When CuO in C2/m is calculated with r2SCAN+U, the magnetic moment is 0.0 Bohr magnetons per atom. When Zn2Ir3Fe in Cmmm is calculated with r²SCAN, the magnetic moment is 0.0 Bohr magnetons per atom. We ran r²SCAN on Nb7O13 in P-1 and found that its magnetic moment is 0.0 Bohr magnetons per atom. We ran r2SCAN+U on FeAl4O7 in Cmcm and found that its magnetic moment is 0.0 Bohr magnetons per atom. We ran r²SCAN on Al3La8Ge9 in C2/m and found that its magnetic moment is 0.1 Bohr magnetons per atom. We ran r2SCAN+U on NpHgTl2Cl8 in P2/m and found that its magnetic moment is 0.2 Bohr magnetons per atom. We ran r²SCAN on AgGdP4O12 in P2_1/c and found that its magnetic moment is 0.4 Bohr magnetons per atom. When Na2GaMoF8 in Cmmm is calculated with r2SCAN+U, the magnetic moment is 0.2 Bohr magnetons per atom. We ran r²SCAN on Hg2AgK3F9 in P-3m1 and found that its magnetic moment is 0.0 Bohr magnetons per atom. We ran r²SCAN on Pd5Cu2 in C2/c and found that its magnetic moment is 0.1 Bohr magnetons per atom. We ran r²SCAN on Fe7Ta2 in Fmmm and found that its magnetic moment is 1.7 Bohr magnetons per atom. We ran r²SCAN on YFeRu in Imma and found that its magnetic moment is 0.9 Bohr magnetons per atom. We ran r²SCAN on MoVB4 in Immm and found that its magnetic moment is 0.0 Bohr magnetons per atom. When FeNiAl5 in Amm2 is calculated with r²SCAN, the magnetic moment is 0.0 Bohr magnetons per atom. We ran r2SCAN+U on orthorhombic FeCeO3 and found that its magnetic moment is 0.2 Bohr magnetons per atom. We ran r2SCAN+U on BaVB2O6 in R-3 and found that its magnetic moment is 0.1 Bohr magnetons per atom. We ran r2SCAN+U on VFeMg6O8 in Cmmm and found that its magnetic moment is 0.0 Bohr magnetons per atom. We ran r²SCAN on Pt3Ni in P6_3/mmc and found that its magnetic moment is 0.0 Bohr magnetons per atom. We ran r2SCAN+rVV10 on UCuCl6 in Cm and found that its magnetic moment is 0.0 Bohr magnetons per atom. We ran r2SCAN+rVV10 on UNi2Rb2Se4 in P-1 and found that its magnetic moment is 0.0 Bohr magnetons per atom. When Zn2Rh3Ni in Cmmm is calculated with r²SCAN, the magnetic moment is 0.4 Bohr magnetons per atom. We ran r²SCAN on Ce3SiN5 in I4/mcm and found that its magnetic moment is 0.1 Bohr magnetons per atom. We ran r²SCAN on Ni4MnSi in C2/m and found that its magnetic moment is 0.0 Bohr magnetons per atom. When Sn2FeSc2 in C2/m is calculated with r²SCAN, the magnetic moment is 0.0 Bohr magnetons per atom. When TcK2I6 in P2_1/c is calculated with r2SCAN+rVV10, the magnetic moment is 0.0 Bohr magnetons per atom. We ran r²SCAN on ZrWAl in R-3m and found that its magnetic moment is 0.1 Bohr magnetons per atom. We ran r²SCAN on GaCo5Mg2Si2 in P4/mbm and found that its magnetic moment is 0.0 Bohr magnetons per atom. When FeYO3 in P6_3cm is calculated with r2SCAN+U, the magnetic moment is 0.0 Bohr magnetons per atom. We ran r2SCAN+rVV10 on GdRbSe4 in P4/nbm and found that its magnetic moment is 0.0 Bohr magnetons per atom. We ran r²SCAN on CrGaTl2O6 in C2/m and found that its magnetic moment is 0.0 Bohr magnetons per atom. We ran r2SCAN+rVV10 on GdI3 in R-3 and found that its magnetic moment is 0.0 Bohr magnetons per atom. When GdIrH3 in Cmcm is calculated with r²SCAN, the magnetic moment is 1.4 Bohr magnetons per atom.